Calculated properties

Compound, Symmetry, Theory, Total magnetic moment per atom [μB per atom]
Cr₂SnO₅, "P2₁/c, monoclinic", r2SCAN+U+rVV10, 0.00